DFT results

potassium tantalum arsenide (KTaAs<sub>2</sub>) [I-42d], -0.8% biaxial strain in the (001) plane by r2SCAN+SOC -> V/N 33.6 Å³/atom